Relaxed structures from a DFT study of Ta on Ga's site in GaAlSb2 (P-4m2)

They can include metastable forms and reference structures, such as a clean host or a free molecule. Learned potentials proposed many of the starting structures, and made any amorphous part.

A periodic cell (Al24Ga23Sb48Ta, charge +1, atomic moments summing to 0.7 μB), relaxed in r2SCAN+rVV10:
96
Lattice="8.6766 0 -12.2576 4.3383 13.0149 -6.1288 8.6766 4.3383 12.2576" pbc="T T T"
Sb 10.846 8.674 -13.781
Sb 10.854 13.014 -13.78
Sb 15.182 13.017 -13.776
Ga 13.019 8.679 -12.263
Ga 13.017 13.012 -12.249
Sb 8.677 2.25 -10.737
Sb 8.682 6.535 -10.732
Sb 13.018 6.512 -10.743
Sb 13.019 10.842 -10.738
Sb 8.685 10.851 -10.738
Sb 17.343 15.187 -10.744
Al 10.877 2.17 -9.18
Al 10.855 6.515 -9.2
Al 10.854 10.847 -9.194
Al 15.187 10.845 -9.196
Sb 6.514 4.346 -7.657
Sb 10.849 4.346 -7.66
Sb 6.524 8.667 -7.662
Sb 10.853 8.68 -7.657
Sb 15.188 8.678 -7.656
Sb 6.578 13.018 -7.653
Sb 10.878 13.019 -7.661
Sb 15.191 13.014 -7.659
Ga 8.683 4.335 -6.134
Ga 13.023 4.339 -6.137
Ga 8.689 8.673 -6.134
Ga 13.023 8.681 -6.136
Ga 8.751 13.021 -6.099
Ga 13.033 13.016 -6.129
Ga 17.351 13.008 -6.133
Sb 4.345 2.164 -4.612
Sb 8.678 2.17 -4.612
Sb 4.344 6.477 -4.61
Sb 8.676 6.506 -4.615
Sb 13.006 6.508 -4.614
Sb 4.338 10.768 -4.611
Sb 8.69 10.837 -4.607
Sb 13.013 10.846 -4.615
Sb 17.347 10.845 -4.609
Sb 13.012 15.184 -4.611
Sb 17.34 15.172 -4.606
Al 6.512 2.173 -3.068
Al 10.842 2.168 -3.065
Al 6.513 6.507 -3.072
Al 10.84 6.513 -3.069
Al 15.181 6.535 -3.091
Al 6.537 10.849 -3.052
Al 10.856 10.846 -3.061
Al 15.177 10.858 -3.075
Al 15.172 15.186 -3.064
Al 19.492 15.184 -3.052
Sb 6.506 4.34 -1.531
Sb 10.809 4.341 -1.536
Sb 15.105 4.339 -1.528
Sb 2.179 4.354 -1.536
Sb 6.508 8.673 -1.529
Sb 10.847 8.677 -1.527
Sb 15.171 8.688 -1.536
Sb 10.848 13.018 -1.527
Sb 15.179 13.02 -1.526
Ga 4.345 4.348 -0.008
Ga 8.659 4.34 0.005
Ga 12.934 4.336 0.026
Ta 17.348 4.339 0.002
Ga 8.681 8.676 -0.007
Ga 13.01 8.682 -0.003
Ga 17.351 8.753 -0.044
Ga 8.686 13.011 -0.004
Ga 13.013 13.009 -0.004
Ga 17.346 13.029 -0.01
Sb 4.354 2.187 1.522
Sb 8.672 6.511 1.517
Sb 13.002 6.516 1.522
Sb 8.671 10.842 1.513
Sb 13.009 10.846 1.52
Sb 13.015 15.188 1.508
Al 15.181 10.843 3.048
Al 10.844 15.158 3.037
Al 15.182 15.159 3.041
Al 6.517 2.174 3.07
Al 6.508 6.514 3.059
Al 10.835 6.511 3.063
Al 15.154 6.508 3.078
Al 10.838 10.838 3.052
Sb 6.512 4.347 4.599
Sb 10.851 4.342 4.599
Sb 10.842 8.676 4.601
Sb 10.835 13.006 4.594
Ga 8.683 4.34 6.114
Ga 13.015 4.338 6.123
Ga 8.677 8.68 6.123
Ga 13.01 8.661 6.115
Ga 13.016 12.94 6.086
Sb 8.676 6.505 7.639
Al 10.844 6.537 9.169
Al 10.843 10.855 9.175

A periodic cell (Al12Ga11Sb24Ta, charge +2), relaxed in HSE06 with forces of up to 0.14 eV/Å left:
48
Lattice="-4.3383 -8.6766 -6.1288 4.3383 -8.6766 6.1288 -8.6766 4.3383 6.1288" pbc="T T T"
Ta -4.347 -8.659 -6.087
Al -6.543 -6.525 -3.046
Sb -2.189 -13.004 -1.532
Sb -6.488 -8.683 -1.522
Sb -2.177 -8.672 -1.515
Sb -6.517 -4.346 -1.542
Sb -2.193 -4.328 -1.529
Ga -4.339 -8.677 0.018
Ga -4.356 -4.357 0.005
Ga -8.632 -4.353 0.059
Sb 0.009 -15.102 1.523
Sb -4.335 -10.853 1.531
Sb -0.003 -10.823 1.535
Sb -8.669 -6.538 1.529
Sb -4.337 -6.51 1.522
Sb 0.006 -6.52 1.532
Sb -8.666 -2.157 1.518
Sb -4.346 -2.193 1.522
Sb -0.006 -2.222 1.511
Al -6.52 -10.813 3.035
Al -2.174 -10.852 3.066
Al -10.813 -6.488 3.079
Al -6.496 -6.504 3.06
Al -2.171 -6.498 3.055
Al -10.799 -2.175 3.083
Al -6.505 -2.186 3.064
Al -2.214 -2.168 3.09
Sb -6.517 -13.02 4.614
Sb -6.476 -8.677 4.585
Sb -2.166 -8.673 4.574
Sb 2.147 -8.672 4.622
Sb -6.508 -4.345 4.592
Sb -2.171 -4.345 4.592
Sb -6.48 -0.013 4.586
Ga -8.662 -8.588 6.046
Ga -8.665 -0.072 6.048
Ga -4.319 -8.676 6.122
Ga -8.665 -4.332 6.113
Ga -4.341 -4.341 6.109
Ga -0.016 -4.32 6.127
Ga -4.325 -0.012 6.123
Ga -0.076 -8.683 6.188
Sb -4.333 -6.505 7.632
Sb -0.009 -6.484 7.65
Sb -4.336 -2.184 7.632
Al -6.486 -6.538 9.161
Al -2.184 -6.55 9.169
Al -6.484 -2.124 9.169

A periodic cell (Al12Ga11Sb24Ta, charge +1, net moment 1 μB), relaxed in HSE06 with forces of up to 0.10 eV/Å left:
48
Lattice="-4.3383 -8.6766 -6.1288 4.3383 -8.6766 6.1288 -8.6766 4.3383 6.1288" pbc="T T T"
Ta -4.345 -8.67 -6.119
Al -6.526 -6.511 -3.056
Sb -2.176 -13.014 -1.541
Sb -6.483 -8.68 -1.537
Sb -2.172 -8.675 -1.542
Sb -6.487 -4.339 -1.538
Sb -2.161 -4.329 -1.549
Ga -8.658 -8.685 -0.011
Ga -4.327 -8.676 0.002
Ga -8.623 -4.345 0.022
Ga -4.321 -4.347 -0.011
Sb 0.006 -15.109 1.522
Sb -4.328 -10.849 1.521
Sb 0.001 -10.827 1.514
Sb -8.655 -6.525 1.517
Sb -4.327 -6.506 1.511
Sb 0.006 -6.525 1.511
Sb -8.66 -2.162 1.511
Sb -4.334 -2.184 1.512
Sb 0.011 -2.238 1.512
Al -6.508 -10.83 3.04
Al -2.163 -10.848 3.062
Al -10.813 -6.504 3.062
Al -6.489 -6.504 3.053
Al -2.164 -6.508 3.052
Al -10.808 -2.169 3.062
Al -6.496 -2.18 3.054
Al -2.187 -2.171 3.07
Sb -6.463 -13.019 4.608
Sb -6.494 -8.676 4.576
Sb -2.185 -8.676 4.584
Sb 2.114 -8.674 4.598
Sb -6.505 -4.341 4.585
Sb -2.169 -4.345 4.584
Sb -6.479 -0.012 4.579
Ga -4.341 -8.673 6.12
Ga -8.669 -8.62 6.072
Ga -8.671 -4.337 6.106
Ga -4.338 -4.342 6.108
Ga -0.006 -4.328 6.119
Ga -8.658 -0.054 6.07
Ga -0.058 -8.681 6.15
Sb -4.327 -6.503 7.636
Sb -0.003 -6.496 7.642
Sb -4.331 -2.181 7.633
Al -6.493 -6.523 9.158
Al -2.169 -6.53 9.176
Al -6.495 -2.145 9.164

A periodic cell (Al12Ga11Sb24Ta, net moment 2 μB), relaxed in HSE06:
48
Lattice="-4.3383 -8.6766 -6.1288 4.3383 -8.6766 6.1288 -8.6766 4.3383 6.1288" pbc="T T T"
Ta -4.342 -8.669 -6.117
Al -6.52 -6.493 -3.046
Sb -2.169 -13.027 -1.527
Sb -6.5 -8.675 -1.533
Sb -2.163 -8.671 -1.546
Sb -6.504 -4.331 -1.516
Sb -2.156 -4.318 -1.52
Ga -4.325 -8.667 -0.012
Ga -8.661 -4.335 0.013
Ga -4.328 -4.335 0.002
Sb -4.325 -10.836 1.505
Sb -0.005 -10.843 1.506
Sb -8.673 -6.516 1.522
Sb -4.334 -6.505 1.52
Sb -0.001 -6.513 1.51
Sb -8.677 -2.159 1.522
Sb -4.334 -2.17 1.526
Sb 0.008 -15.124 1.576
Sb 0 -2.224 1.571
Al -6.494 -10.84 3.037
Al -2.167 -10.852 3.061
Al -10.83 -6.522 3.078
Al -6.504 -6.508 3.061
Al -2.167 -6.509 3.061
Al -6.506 -2.17 3.059
Al -2.181 -2.186 3.09
Al -10.824 -2.142 3.082
Sb -6.464 -13.013 4.565
Sb -6.514 -8.683 4.582
Sb -2.186 -8.682 4.591
Sb 2.121 -8.684 4.563
Sb -2.189 -4.354 4.612
Sb -6.512 -4.338 4.591
Sb -6.5 -0.001 4.587
Ga -8.679 -8.666 6.112
Ga -4.351 -8.676 6.119
Ga -0.027 -8.684 6.124
Ga -8.681 -4.337 6.121
Ga -4.354 -4.35 6.137
Ga -0.005 -4.338 6.125
Ga -8.665 -0.011 6.117
Ga -4.334 -0.003 6.123
Sb 0.004 -6.514 7.639
Sb -4.341 -2.173 7.645
Sb -4.341 -6.518 7.654
Al -6.518 -6.522 9.17
Al -2.158 -6.517 9.175
Al -6.514 -2.161 9.174

A periodic cell (Al12Ga11Sb24Ta, charge -1, net moment 3 μB), relaxed in HSE06:
48
Lattice="-4.3383 -8.6766 -6.1288 4.3383 -8.6766 6.1288 -8.6766 4.3383 6.1288" pbc="T T T"
Al -2.173 -10.875 -3.035
Al -6.529 -6.475 -3.029
Al -2.17 -6.458 -3.029
Sb -2.158 -8.666 -1.552
Sb -2.158 -13.05 -1.529
Sb -6.504 -8.665 -1.532
Sb -6.516 -4.307 -1.498
Sb -2.152 -4.299 -1.507
Ga -0.004 -13.053 0.019
Ga -4.32 -8.66 -0.019
Ga -0.01 -8.676 -0.002
Ta -12.934 -4.331 0.015
Ga -8.69 -4.322 0.003
Ga -4.328 -4.319 0.01
Ga 0.01 -4.306 0.026
Sb -0.004 -10.853 1.496
Sb -4.321 -10.835 1.486
Sb -8.693 -6.507 1.525
Sb -4.343 -6.5 1.521
Sb -0.006 -6.507 1.502
Sb -8.7 -2.156 1.531
Sb -4.333 -2.157 1.529
Sb -0.016 -15.16 1.62
Sb -0.022 -2.189 1.61
Al -6.491 -10.834 3.008
Al 2.151 -10.842 3.045
Al 2.155 -6.53 3.048
Al -2.167 -10.844 3.057
Al -6.518 -6.514 3.061
Al -2.171 -6.519 3.059
Al -6.514 -2.158 3.054
Al -2.188 -2.187 3.106
Sb -6.437 -13.013 4.485
Sb -6.526 -8.693 4.582
Sb -2.175 -8.685 4.593
Sb 2.2 -8.692 4.574
Sb -2.197 -4.369 4.615
Sb -6.519 -4.335 4.587
Sb -6.514 0.01 4.588
Ga -4.353 -8.684 6.107
Ga 0.035 -8.694 6.08
Ga -4.36 -4.364 6.138
Ga 0 -4.356 6.121
Ga -4.341 0.002 6.12
Sb 0.021 -6.537 7.622
Sb -4.352 -2.174 7.635
Sb -4.352 -6.532 7.652
Al -2.148 -6.524 9.144

A periodic cell (Al12Ga11Sb24Ta, charge -2, net moment 2 μB), relaxed in HSE06:
48
Lattice="-4.3383 -8.6766 -6.1288 4.3383 -8.6766 6.1288 -8.6766 4.3383 6.1288" pbc="T T T"
Al -2.229 -10.861 -3.116
Al -2.227 -6.467 -3.105
Al -6.545 -6.362 -2.996
Sb -2.223 -13.04 -1.601
Sb -6.512 -8.669 -1.614
Sb -2.218 -8.67 -1.594
Sb -2.226 -4.296 -1.578
Sb -6.539 -4.236 -1.457
Ga -0.055 -13.033 -0.071
Ga -4.378 -8.679 -0.023
Ga -0.052 -8.682 -0.038
Ga -8.752 -4.298 -0.002
Ga -4.348 -4.305 0.032
Ga -0.06 -4.316 -0.047
Ga -2.852 -0.005 0.894
Sb -0.092 -10.877 1.445
Sb -0.087 -6.49 1.449
Sb -0.091 -15.142 1.534
Sb -4.337 -10.858 1.505
Sb -8.716 -6.505 1.486
Sb -4.336 -6.509 1.518
Sb -0.097 -2.188 1.53
Sb -8.733 -2.114 1.491
Sb -4.327 -2.173 1.571
Al -6.525 -10.866 3.027
Al -6.536 -6.516 3.024
Al -6.543 -2.152 3.027
Al -2.196 -10.731 3.118
Al -2.191 -6.654 3.128
Al -2.206 -2.307 3.145
Sb 1.837 -8.67 4.276
Sb -6.62 -13.011 4.606
Sb -6.536 -8.689 4.554
Sb -2.193 -4.455 4.649
Sb -6.549 -4.337 4.559
Sb -6.541 0.01 4.57
Sb -1.907 -8.699 4.772
Ga -4.261 -8.691 5.95
Ta 3.971 -8.661 6.042
Ga -4.386 -4.381 6.125
Ga -0.003 -4.385 6.143
Ga -4.331 0.012 6.06
Sb -4.36 -6.581 7.591
Sb -4.345 -2.157 7.578
Sb 0.009 -6.517 7.683
Al -6.558 -6.542 9.049
Al -6.55 -2.131 9.04
Al -2.193 -6.493 9.165

A periodic cell (Al12Ga11Sb24Ta, charge -4), relaxed in HSE06 with forces of up to 0.22 eV/Å left:
48
Lattice="-4.3383 -8.6766 -6.1288 4.3383 -8.6766 6.1288 -8.6766 4.3383 6.1288" pbc="T T T"
Al -2.369 -10.814 -3.237
Al -2.371 -6.536 -3.225
Al -6.413 -6.386 -3.07
Sb -2.202 -12.962 -1.65
Sb -6.527 -8.657 -1.612
Sb -2.204 -8.677 -1.618
Sb -2.25 -4.396 -1.608
Sb -6.573 -4.249 -1.512
Ga -8.882 -4.307 -0.121
Ga -4.36 -8.674 -0.045
Ga -4.377 -4.295 0.011
Ga -0.111 -12.908 0.052
Ga -0.104 -8.695 0.123
Ga -0.154 -4.457 0.079
Sb -0.145 -15.313 1.231
Sb -0.169 -2.05 1.24
Sb -4.243 -10.858 1.48
Sb -8.763 -6.476 1.455
Sb -4.338 -6.501 1.518
Sb -8.787 -2.158 1.473
Sb 0.222 -10.847 1.659
Sb 0.19 -6.535 1.655
Sb -4.367 -2.224 1.667
Al -6.448 -10.896 2.974
Al -2.061 -10.753 3.039
Al -2.103 -6.641 3.049
Al -6.563 -6.513 3.021
Al -2.107 -2.271 3.078
Al -6.623 -2.161 3.07
Sb 1.201 -8.664 4
Sb -6.624 -8.711 4.539
Sb -6.842 -12.983 4.592
Sb -2.167 -4.439 4.594
Sb -6.616 -4.348 4.601
Sb -6.655 0.044 4.569
Sb -2.031 -8.704 4.738
Ta 3.37 -8.681 5.473
Ga -4.364 -8.711 5.969
Ga -4.403 0.04 6.022
Ga -4.372 -4.358 6.093
Ga 0.034 -4.383 6.103
Ga 1.165 -8.683 6.861
Sb -4.342 -6.567 7.565
Sb -4.295 -2.129 7.553
Sb 0.035 -6.45 7.754
Al -2.2 -6.435 9.156
Al -5.58 -6.386 9.924
Al -5.515 -2.296 9.94

A periodic cell (Al12Ga11Sb24Ta, charge -3, net moment 3 μB), relaxed in HSE06 with forces of up to 0.12 eV/Å left:
48
Lattice="-4.3383 -8.6766 -6.1288 4.3383 -8.6766 6.1288 -8.6766 4.3383 6.1288" pbc="T T T"
Al -2.221 -10.878 -3.09
Al -2.223 -6.447 -3.091
Al -6.521 -6.357 -3.023
Sb -2.209 -13.071 -1.593
Sb -6.516 -8.659 -1.614
Sb -2.205 -8.665 -1.599
Sb -2.203 -4.268 -1.574
Sb -6.539 -4.235 -1.467
Ga -0.058 -13.083 -0.042
Ga -4.368 -8.675 -0.031
Ga -0.06 -8.685 -0.021
Ga -8.79 -4.299 -0.046
Ga -4.342 -4.294 0.016
Ga -0.056 -4.268 -0.016
Ga -2.887 -0.002 0.91
Sb -0.09 -10.898 1.433
Sb -0.088 -6.47 1.432
Sb -0.05 -15.21 1.53
Sb -4.337 -10.858 1.498
Sb -8.724 -6.497 1.482
Sb -4.335 -6.498 1.508
Sb -8.741 -2.124 1.483
Sb -0.047 -2.127 1.535
Sb -4.345 -2.187 1.586
Al -6.526 -10.896 3.023
Al -6.542 -6.526 3.017
Al -6.561 -2.157 3.035
Al -2.189 -10.73 3.11
Al -2.184 -6.653 3.118
Al -2.182 -2.289 3.117
Sb 1.718 -8.664 4.251
Sb -6.557 -8.706 4.544
Sb -6.696 -12.998 4.639
Sb -2.191 -4.445 4.629
Sb -6.559 -4.348 4.563
Sb -6.555 0.022 4.563
Sb -1.915 -8.698 4.776
Ga -4.278 -8.699 5.942
Ta 3.881 -8.671 5.99
Ga -4.382 -4.387 6.116
Ga -0.002 -4.388 6.137
Ga -4.341 0.015 6.057
Sb -4.364 -6.584 7.59
Sb -4.348 -2.163 7.572
Sb -0.007 -6.5 7.703
Al -6.552 -2.156 9.039
Al -6.562 -6.513 9.052
Al -2.208 -6.452 9.181

A periodic cell (Al12Ga11Sb24Ta, charge -1, net moment 1 μB), relaxed in HSE06 with forces of up to 0.12 eV/Å left:
48
Lattice="-4.3383 -8.6766 -6.1288 4.3383 -8.6766 6.1288 -8.6766 4.3383 6.1288" pbc="T T T"
Al -2.241 -10.851 -3.139
Al -2.235 -6.482 -3.129
Al -6.575 -6.347 -2.996
Sb -2.236 -13.007 -1.592
Sb -6.515 -8.669 -1.625
Sb -2.242 -8.674 -1.605
Sb -2.249 -4.327 -1.582
Sb -6.549 -4.228 -1.456
Ga -0.063 -8.678 -0.069
Ga -4.393 -8.687 -0.021
Ga -8.734 -4.301 0.023
Ga -4.364 -4.316 0.026
Ga -2.874 -0.008 0.935
Sb -0.136 -10.859 1.433
Sb -0.13 -6.5 1.438
Sb -0.118 -15.061 1.521
Sb -4.371 -10.869 1.513
Sb -8.711 -6.511 1.497
Sb -4.353 -6.51 1.506
Sb -0.126 -2.254 1.511
Sb -8.718 -2.114 1.501
Sb -4.341 -2.184 1.563
Al -6.532 -6.522 3.032
Al -6.541 -2.157 3.042
Al -6.543 -10.891 3.068
Al -2.232 -10.732 3.111
Al -2.223 -6.645 3.122
Al -2.233 -2.321 3.148
Sb 2.207 -8.661 4.176
Sb -6.465 -8.696 4.56
Sb -6.544 -4.344 4.565
Sb -6.525 0.01 4.571
Sb -6.634 -13.014 4.702
Sb -1.84 -8.694 4.731
Sb -2.21 -4.46 4.659
Ga -4.178 -8.691 5.98
Ga -8.693 -8.648 5.999
Ga -8.735 -0.02 6.027
Ta 3.948 -8.647 6.138
Ga -4.395 -4.383 6.144
Ga -4.319 0.014 6.068
Ga -0.018 -4.382 6.152
Sb -4.353 -6.582 7.613
Sb -4.347 -2.156 7.593
Sb -0.021 -6.511 7.693
Al -6.598 -6.62 9.002
Al -6.59 -2.041 8.993
Al -2.207 -6.47 9.211

A periodic cell (Al12Ga11Sb24Ta, charge +2), relaxed in DD-RSH-CAM:
48
Lattice="-4.3383 -8.6766 -6.1288 4.3383 -8.6766 6.1288 -8.6766 4.3383 6.1288" pbc="T T T"
Ta -4.349 -8.659 -6.077
Al -6.543 -6.525 -3.044
Sb -6.515 -4.344 -1.551
Sb -2.191 -13.005 -1.536
Sb -6.49 -8.685 -1.529
Sb -2.177 -8.671 -1.521
Sb -2.197 -4.327 -1.533
Ga -4.354 -12.997 0
Ga -4.339 -8.677 0.017
Ga -4.359 -4.359 0.008
Ga -8.632 -4.355 0.056
Sb 0.008 -15.089 1.534
Sb -4.335 -10.852 1.537
Sb -0.005 -10.823 1.545
Sb -8.671 -6.538 1.536
Sb -4.335 -6.513 1.531
Sb 0.003 -6.521 1.54
Sb -8.664 -2.16 1.525
Sb -4.346 -2.191 1.526
Sb -0.007 -2.231 1.52
Al -6.517 -10.812 3.035
Al -2.176 -10.852 3.065
Al -10.813 -6.489 3.081
Al -6.497 -6.504 3.057
Al -2.171 -6.497 3.056
Al -10.797 -2.173 3.084
Al -6.504 -2.187 3.064
Al -2.216 -2.17 3.089
Sb -6.519 -13.022 4.604
Sb -6.47 -8.674 4.577
Sb -2.166 -8.674 4.563
Sb 2.144 -8.672 4.611
Sb -6.509 -4.348 4.586
Sb -2.168 -4.344 4.586
Sb -6.477 -0.012 4.576
Ga -8.66 -8.584 6.043
Ga -8.664 -0.076 6.045
Ga -4.315 -8.678 6.123
Ga -8.665 -4.333 6.114
Ga -4.34 -4.34 6.106
Ga -4.325 -0.012 6.125
Ga -0.077 -8.681 6.186
Sb -4.334 -6.503 7.635
Sb -4.334 -2.186 7.64
Sb -0.006 -6.485 7.657
Al -2.183 -6.551 9.164
Al -6.486 -6.539 9.159
Al -6.486 -2.122 9.167

A periodic cell (Al12Ga11Sb24Ta, charge +1, net moment 1 μB), relaxed in DD-RSH-CAM with forces of up to 0.16 eV/Å left:
48
Lattice="-4.3383 -8.6766 -6.1288 4.3383 -8.6766 6.1288 -8.6766 4.3383 6.1288" pbc="T T T"
Ta -4.346 -8.669 -6.115
Al -6.524 -6.512 -3.058
Sb -2.161 -4.328 -1.556
Sb -2.177 -13.014 -1.548
Sb -6.482 -8.681 -1.543
Sb -2.172 -8.675 -1.549
Sb -6.489 -4.34 -1.545
Ga -8.657 -8.686 -0.011
Ga -4.327 -8.677 0.002
Ga -8.627 -4.345 0.021
Ga -4.322 -4.347 -0.011
Sb 0.006 -15.115 1.523
Sb -4.329 -10.849 1.528
Sb 0.001 -10.828 1.521
Sb -8.657 -6.525 1.522
Sb -4.327 -6.506 1.518
Sb 0.007 -6.524 1.518
Sb -8.66 -2.162 1.517
Sb -4.334 -2.183 1.517
Sb 0.01 -2.231 1.511
Al -6.509 -10.833 3.043
Al -2.164 -10.849 3.062
Al -10.815 -6.503 3.06
Al -6.49 -6.505 3.052
Al -2.163 -6.508 3.052
Al -10.81 -2.169 3.059
Al -6.495 -2.18 3.054
Al -2.185 -2.17 3.067
Sb -6.476 -13.019 4.609
Sb -6.492 -8.677 4.569
Sb -2.184 -8.676 4.578
Sb 2.124 -8.674 4.599
Sb -6.506 -4.341 4.579
Sb -2.168 -4.343 4.578
Sb -6.477 -0.011 4.572
Ga -4.34 -8.673 6.121
Ga -0.054 -8.681 6.149
Ga -8.669 -8.623 6.07
Ga -8.672 -4.337 6.106
Ga -4.338 -4.341 6.107
Ga -0.006 -4.328 6.12
Ga -8.657 -0.051 6.069
Sb -4.327 -6.502 7.643
Sb -0.003 -6.496 7.649
Sb -4.331 -2.182 7.64
Al -6.491 -6.521 9.16
Al -2.169 -6.526 9.178
Al -6.494 -2.148 9.167

A periodic cell (Al12Ga11Sb24Ta, net moment 2 μB), relaxed in DD-RSH-CAM with forces of up to 0.14 eV/Å left:
48
Lattice="-4.3383 -8.6766 -6.1288 4.3383 -8.6766 6.1288 -8.6766 4.3383 6.1288" pbc="T T T"
Ta -4.341 -8.669 -6.113
Al -6.519 -6.494 -3.047
Sb -2.163 -8.67 -1.553
Sb -2.17 -13.027 -1.534
Sb -6.5 -8.675 -1.539
Sb -6.506 -4.332 -1.521
Sb -2.157 -4.318 -1.526
Ga -4.324 -8.667 -0.013
Ga -0.004 -8.675 -0.007
Ga -8.667 -4.335 0.012
Ga -4.328 -4.336 0.003
Sb -4.326 -10.836 1.511
Sb -0.005 -10.845 1.512
Sb -8.674 -6.515 1.528
Sb -4.334 -6.506 1.527
Sb -0.001 -6.511 1.516
Sb -8.677 -2.16 1.528
Sb -4.334 -2.17 1.531
Sb 0.008 -15.131 1.578
Sb 0 -2.216 1.573
Al -6.495 -10.842 3.038
Al -2.167 -10.852 3.061
Al -10.831 -6.521 3.077
Al -6.505 -6.508 3.06
Al -2.167 -6.509 3.062
Al -6.506 -2.17 3.058
Al -2.18 -2.186 3.088
Al -10.826 -2.142 3.081
Sb -6.476 -13.013 4.564
Sb -6.512 -8.684 4.576
Sb -2.184 -8.682 4.585
Sb 2.133 -8.684 4.562
Sb -2.189 -4.354 4.606
Sb -6.512 -4.338 4.585
Sb -6.499 0 4.581
Ga -8.678 -8.67 6.111
Ga -4.35 -8.676 6.12
Ga -0.021 -8.684 6.122
Ga -4.354 -4.35 6.137
Ga -0.006 -4.338 6.126
Ga -8.665 -0.007 6.116
Ga -4.334 -0.004 6.123
Sb 0.005 -6.514 7.645
Sb -4.341 -6.518 7.66
Sb -4.341 -2.173 7.652
Al -6.518 -6.52 9.172
Al -2.159 -6.515 9.176
Al -6.514 -2.162 9.176

A periodic cell (Al12Ga11Sb24Ta, charge -1, net moment 3 μB), relaxed in DD-RSH-CAM with forces of up to 0.13 eV/Å left:
48
Lattice="-4.3383 -8.6766 -6.1288 4.3383 -8.6766 6.1288 -8.6766 4.3383 6.1288" pbc="T T T"
Al -2.174 -10.875 -3.034
Al -6.529 -6.475 -3.028
Al -2.172 -6.457 -3.029
Sb -2.158 -8.666 -1.559
Sb -2.158 -13.053 -1.535
Sb -6.502 -8.665 -1.54
Sb -6.52 -4.306 -1.502
Sb -2.153 -4.296 -1.512
Ga -0.003 -13.058 0.018
Ga -4.319 -8.659 -0.02
Ga -0.01 -8.677 -0.003
Ta -12.93 -4.33 0.02
Ga -8.698 -4.322 0.003
Ga -4.33 -4.32 0.01
Ga 0.011 -4.301 0.025
Sb -0.004 -10.856 1.5
Sb -4.321 -10.834 1.491
Sb -8.695 -6.507 1.53
Sb -4.343 -6.5 1.527
Sb -0.006 -6.505 1.506
Sb -8.701 -2.157 1.538
Sb -4.333 -2.156 1.535
Sb -0.017 -15.167 1.623
Sb -0.022 -2.182 1.614
Al -6.492 -10.834 3.008
Al 2.151 -10.84 3.046
Al 2.155 -6.533 3.048
Al -2.168 -10.844 3.056
Al -6.519 -6.514 3.061
Al -2.171 -6.519 3.059
Al -6.515 -2.158 3.054
Al -2.188 -2.187 3.106
Sb -6.448 -13.014 4.48
Sb -6.524 -8.693 4.576
Sb -2.169 -8.685 4.588
Sb 2.213 -8.692 4.574
Sb -2.198 -4.37 4.61
Sb -6.519 -4.335 4.58
Sb -6.512 0.011 4.582
Ga -4.35 -8.684 6.107
Ga 0.042 -8.695 6.08
Ga -4.361 -4.365 6.138
Ga 0 -4.356 6.121
Ga -4.339 0.002 6.12
Sb 0.021 -6.538 7.628
Sb -4.353 -2.174 7.641
Sb -4.353 -6.533 7.658
Al -2.149 -6.524 9.143

A periodic cell (Al12Ga11Sb24Ta, charge -2, net moment 2 μB), relaxed in DD-RSH-CAM:
48
Lattice="-4.3383 -8.6766 -6.1288 4.3383 -8.6766 6.1288 -8.6766 4.3383 6.1288" pbc="T T T"
Al -2.233 -10.858 -3.119
Al -2.231 -6.467 -3.109
Al -6.55 -6.356 -2.998
Sb -2.225 -13.04 -1.61
Sb -6.51 -8.668 -1.629
Sb -2.217 -8.669 -1.599
Sb -2.227 -4.296 -1.586
Sb -6.541 -4.229 -1.462
Ga -0.056 -13.039 -0.073
Ga -4.379 -8.679 -0.024
Ga -0.052 -8.683 -0.034
Ga -8.756 -4.296 -0.001
Ga -4.349 -4.305 0.031
Ga -0.06 -4.311 -0.049
Ga -2.849 -0.005 0.901
Sb -0.097 -15.156 1.533
Sb -4.333 -10.859 1.512
Sb -0.097 -10.881 1.453
Sb -8.717 -6.506 1.491
Sb -4.331 -6.509 1.526
Sb -0.093 -6.487 1.456
Sb -0.1 -2.175 1.528
Sb -8.735 -2.108 1.493
Sb -4.337 -2.168 1.571
Al -6.522 -10.868 3.028
Al -6.536 -6.516 3.023
Al -6.548 -2.151 3.027
Al -2.196 -10.718 3.127
Al -2.19 -6.668 3.139
Al -2.21 -2.312 3.142
Sb 1.829 -8.669 4.28
Sb -6.625 -13.012 4.604
Sb -6.531 -8.69 4.551
Sb -2.196 -4.462 4.643
Sb -6.55 -4.337 4.553
Sb -6.54 0.012 4.565
Sb -1.861 -8.701 4.795
Ga -4.243 -8.692 5.94
Ta 3.979 -8.66 6.03
Ga -4.388 -4.383 6.127
Ga -0.004 -4.386 6.141
Ga -4.326 0.012 6.057
Sb -4.361 -6.587 7.594
Sb -4.344 -2.156 7.585
Sb 0 -6.523 7.683
Al -6.559 -6.539 9.049
Al -6.551 -2.134 9.039
Al -2.198 -6.491 9.166

A periodic cell (Al12Ga11Sb24Ta, charge -4), relaxed in DD-RSH-CAM:
48
Lattice="-4.3383 -8.6766 -6.1288 4.3383 -8.6766 6.1288 -8.6766 4.3383 6.1288" pbc="T T T"
Al -2.367 -10.808 -3.243
Al -2.37 -6.541 -3.23
Al -6.415 -6.384 -3.071
Sb -2.21 -12.964 -1.669
Sb -6.534 -8.656 -1.623
Sb -2.199 -8.677 -1.616
Sb -2.26 -4.395 -1.622
Sb -6.577 -4.25 -1.515
Ga -8.89 -4.308 -0.123
Ga -0.113 -12.902 0.043
Ga -4.367 -8.673 -0.048
Ga -4.381 -4.298 0.013
Ga -0.098 -8.698 0.132
Ga -0.157 -4.463 0.075
Sb -0.15 -15.306 1.231
Sb -0.175 -2.053 1.243
Sb -4.236 -10.854 1.488
Sb -8.758 -6.474 1.46
Sb -4.329 -6.507 1.529
Sb -8.782 -2.164 1.48
Sb 0.238 -10.855 1.677
Sb 0.206 -6.532 1.674
Sb -4.376 -2.225 1.674
Al -6.447 -10.891 2.971
Al -2.052 -10.753 3.043
Al -6.56 -6.51 3.018
Al -2.094 -6.641 3.058
Al -2.112 -2.271 3.078
Al -6.626 -2.161 3.075
Sb 1.195 -8.669 3.987
Sb -6.616 -8.704 4.531
Sb -6.851 -12.983 4.574
Sb -2.166 -4.436 4.592
Sb -6.621 -4.349 4.594
Sb -6.656 0.043 4.565
Sb -2.013 -8.705 4.747
Ta 3.378 -8.681 5.481
Ga -4.357 -8.714 5.972
Ga -4.403 0.042 6.023
Ga -4.377 -4.354 6.089
Ga 0.035 -4.383 6.104
Ga 1.151 -8.685 6.859
Sb -4.349 -6.563 7.564
Sb -4.295 -2.129 7.556
Sb 0.029 -6.449 7.763
Al -2.207 -6.44 9.154
Al -5.575 -6.385 9.927
Al -5.518 -2.301 9.937
